DFT results

| Compound | Symmetry | Case | Functional | Remark | Result |
|---|---|---|---|---|---|
| Ca2SiSe4 | #40 | - | PET-OMat-S (machine-learned potential) | - | maximum zone-centre phonon frequency ω_max of the modelled cell 417.7 cm⁻¹ |
| Mg2CoSn | #194 | uniaxial [11-20] strain of +1% | HSE06 | - | DOS near E_F (about ±0.2 eV) 0.400 states/eV per atom; strain energy 0.549 meV/atom; uniaxial normal stress (compression negative) 1.044 GPa |
| BaPdPO6 | #149 | - | rev-vdW-DF2 | - | calculated band gap 0.0 eV |
| FrFeF6 | R-3m | - | HSE06 | doubtful: two programs disagree under PBEsol | maximum site-projected spin moment 2.625 μB |
| CaMgLa2 | #225 | - | MS-PBEl | - | DOS near E_F (about ±0.2 eV) 0.917 states/eV per atom; ⟨v_F⟩ 3.741 10⁵ m/s |
| Ti2Fe | #63 | - | LDA | doubtful: it includes the strain energy of another functional's geometry | E_form -0.3 eV/atom |
| LiCu2AsS4 | #121 | - | r2SCAN | - | harmonic mean of the directional hole effective masses 0.484 mₑ |
| Ti2WRu | #225 | - | r2SCAN | - | E_form -0.3 eV/atom |
| MgTe | R-3m | -0.5% biaxial strain in the (0001) plane | r2SCAN+D3(BJ) | - | strain energy 0.442 meV/atom; average in-plane stress (σ_xx + σ_yy)/2 (tensile > 0) -0.433 GPa |
| SrSnS2 | #8 | - | TASK | - | CBM effective mass 0.23 mₑ |
| MgY2Ag | Fm-3m | - | PET-OMat-S (machine-learned potential) | - | E_form -0.2 eV/atom |
| Sc5C3N | #186 | - | r2SCAN | - | E_form -0.8 eV/atom |
| TiTa2CN2 | #164 | - | PBEsol | - | ρ_0λ within the basal plane 6.034 10⁻¹⁶ Ω m²; ρ_0 × λ (∥ c) 6.117 10⁻¹⁶ Ω m²; polycrystalline Poisson's ratio ν (Hill average) 0.250; longitudinal sound velocity v_l (polycrystalline) 6.949 km/s; shear sound speed (polycrystalline) 4.011 km/s; Debye temperature Θ_D from the average sound velocity 609.8 K |
| Ba5In | #123 | biaxial ε_∥ = +2.4%, (100) plane | MACE-MPA-0 (machine-learned potential) | - | atomic volume 57 Å^3/atom |
| In3BN2As2 | #8 | - | PBEsol | - | atomic volume 18 Å^3/atom |
| GeS2 | #33 | lattice parameters set to SiS2 values | PBEsol | without LO-TO splitting | top zone-centre optical mode 415 cm⁻¹ |